DFT results

| Crystal | Case | Functional | Remark | Result |
|---|---|---|---|---|
| Si(111):H (1 H per top Si) after H → Cl exchange at 0.9 sites/nm² | recoil ejection of Cl from the surface, kick along the outward normal to the Cl atom, which has 1 Cl-Si bond to the surface and is outermost, 1.15 nm² cell at 0 K, one trajectory after a recoil of 4.894 eV | r²SCAN molecular dynamics | - | Cl rise (t = 10.29 fs) 0.51 Å; Cl rise (t = 22.83 fs) 1.04 Å; Cl rise (t = 38.23 fs) 1.56 Å; Cl rise (t = 55.83 fs) 2.02 Å; Cl rise (t = 80.03 fs) 2.54 Å |
| Cl-modified Ru(0001) (1.3 Cl nm⁻² added to the bare surface) | recoil ejection of Cl from the surface, kick along the outward normal to the Cl atom, which has 3 Cl-Ru bonds to the surface and is outermost, 0.76 nm² cell at 0 K, one trajectory after a recoil of 4.048 eV | r²SCAN molecular dynamics | - | Cl rise (t = 12.99 fs) 0.59 Å; Cl rise (t = 24.35 fs) 1.03 Å; Cl rise (t = 40.87 fs) 1.56 Å; Cl rise (t = 62 fs) 2.09 Å; Cl rise (t = 83.69 fs) 2.52 Å |
| β-Si3N4(0001) with 6.0 Cl and 6.0 NH per nm² | recoil ejection of Cl from the surface, kick along the outward normal to the Cl atom, which has 1 Cl-Si bond to the surface and is outermost, 1.50 nm² cell at 0 K, one trajectory after a recoil of 5.867 eV | r²SCAN molecular dynamics | the fragment may still share charge with the slab where its flight was stopped | Cl rise (t = 10.3 fs) 0.56 Å; Cl rise (t = 20.8 fs) 1.06 Å; Cl rise (t = 32.8 fs) 1.54 Å; Cl rise (t = 46.3 fs) 2.00 Å; Cl rise (t = 64.3 fs) 2.53 Å |